1. Nb5Rh4Ir (space group P4/mmm), 193Ir Mössbauer spectrum: DFT (r2SCAN) quadrupole splitting (QS) at the Ir site 0.79 mm/s, principal component of the electric field gradient at the iridium site 5.15 ×10²¹ V/m², ηQ(Ir) 0.00
2. La2Pd2Au (space group Cmmm), 197Au Mössbauer spectrum: DFT (r2SCAN) quadrupole splitting (QS) at the Au site -3.13 mm/s, principal component of the electric field gradient at the gold site -29.5 ×10²¹ V/m², ηQ(Au) 0.08
3. SrIrF6 (space group Fm-3m, no. 225), Ir-193 Mossbauer data: DFT (r2SCAN) quadrupole splitting (QS) at the Ir site -7.30 mm/s, principal component of the electric field gradient at the iridium site -47.3 ×10²¹ V/m², ηQ(Ir) 0.00
4. IrNb9S20 (space group P-1), 193Ir Mössbauer spectrum: r2SCAN+rVV10 quadrupole splitting (QS) at the Ir site 2.74 mm/s, principal component of the electric field gradient at the iridium site 16.7 ×10²¹ V/m², ηQ(Ir) 0.63
5. La2Cu3AuAl4 (space group P-4m2, no. 115), Au-197 Mossbauer data: DFT (r2SCAN) quadrupole splitting (QS) at the Au site -1.29 mm/s, principal component of the electric field gradient at the gold site -12.2 ×10²¹ V/m², ηQ(Au) 0.00
6. Li3Mg2IrO6 (space group C2/m, no. 12), Ir-193 Mossbauer data: DFT (r2SCAN) quadrupole splitting (QS) at the Ir site 3.57 mm/s, principal component of the electric field gradient at the iridium site 23.1 ×10²¹ V/m², ηQ(Ir) 0.01
7. ZrIr4Zn2Ge (space group P4/mmm, no. 123), Ir-193 Mossbauer data: DFT (r2SCAN) quadrupole splitting (QS) at the Ir site 1.67 mm/s, principal component of the electric field gradient at the iridium site 10.6 ×10²¹ V/m², ηQ(Ir) 0.41
8. Ba8RhPdAu2 (space group P2/m, no. 10), Au-197 Mossbauer data: DFT (r2SCAN) quadrupole splitting (QS) at the Au site 0.81 mm/s, principal component of the electric field gradient at the gold site 7.37 ×10²¹ V/m², ηQ(Au) 0.44
9. KAuZrS3 (space group P21/m), 197Au Mössbauer spectrum: DFT (r2SCAN) quadrupole splitting (QS) at the Au site 2.55 mm/s, principal component of the electric field gradient at the gold site 24.0 ×10²¹ V/m², ηQ(Au) 0.12
10. Rb8Au3OBr3 (space group R-3m), 197Au Mössbauer spectrum: r2SCAN+rVV10 quadrupole splitting (QS) at the Au site -0.33 mm/s, principal component of the electric field gradient at the gold site -2.74 ×10²¹ V/m², ηQ(Au) 0.92
11. K2Au2P2Se6 (space group C2/m, no. 12), Au-197 Mossbauer data: r2SCAN+rVV10 quadrupole splitting (QS) at the Au site -4.95 mm/s, principal component of the electric field gradient at the gold site -46.6 ×10²¹ V/m², ηQ(Au) 0.11
12. Na2LiIrH6 (space group P-3m1, no. 164), Ir-193 Mossbauer data: DFT (r2SCAN) quadrupole splitting (QS) at the Ir site 0.33 mm/s, principal component of the electric field gradient at the iridium site 2.13 ×10²¹ V/m², ηQ(Ir) 0.00
13. La2AuGe2 (space group C2/m, no. 12), Au-197 Mossbauer data: DFT (r2SCAN) quadrupole splitting (QS) at the Au site 3.81 mm/s, principal component of the electric field gradient at the gold site 35.9 ×10²¹ V/m², ηQ(Au) 0.09
14. La6IrPt3 (space group P21/c, no. 14), Ir-193 Mossbauer data: DFT (r2SCAN) quadrupole splitting (QS) at the Ir site 2.36 mm/s, principal component of the electric field gradient at the iridium site 15.2 ×10²¹ V/m², ηQ(Ir) 0.15
15. La2Ir2Al3 (space group C2/m, no. 12), Ir-193 Mossbauer data: DFT (r2SCAN) quadrupole splitting (QS) at the Ir site 3.95 mm/s, principal component of the electric field gradient at the iridium site 25.0 ×10²¹ V/m², ηQ(Ir) 0.40
16. La2CoIr (space group Amm2, no. 38), Ir-193 Mossbauer data: DFT (r2SCAN) quadrupole splitting (QS) at the Ir site 3.53 mm/s, principal component of the electric field gradient at the iridium site 20.4 ×10²¹ V/m², ηQ(Ir) 0.89